{"compound": "AlCo2", "space_group": "Fd-3m", "method": "DFT-PBEsol", "calculated band gap [eV]": 0.00}
{"compound": "MgAuP", "space_group": "P-62m", "system": "on the lattice of MgAgP", "method": "HSEsol", "calculated band gap [eV]": 0.00}